Simulation summary

Task: estimate the rev-vdW-DF2 result for F occupying a subsurface interstitial site under the tetragonal MoSi2(110) surface with mixed Mo/Si termination (1.9 F atoms/nm², most stable site 2.15 to 4.3 Å deep) (remark: metastable, as a structure with a displaced host atom lies over 1 eV lower).
Answer: lowest of three vibrational eigenfrequencies with only the F atom free to move 312 cm-1, F local vibrational mode (LVM) frequency, middle of three, host frozen 391 cm-1 and largest of the three fluorine vibration frequencies in the rigid-lattice approximation 420 cm-1

Q: What does rev-vdW-DF2 give for subsurface interstitial F under the Si/Ti-terminated Ti5Si3(0001) surface (the most weakly bound atom of an adsorbed layer of 10.4 F atoms/nm² (5 per cell), with the others left on the surface, most stable site up to 2.15 Å deep)?
A: The lowest of three vibrational eigenfrequencies with only the F atom free to move is 261 cm-1, the F local vibrational mode (LVM) frequency, middle of three, host frozen is 285 cm-1 and the largest of the three fluorine vibration frequencies in the rigid-lattice approximation is 286 cm-1.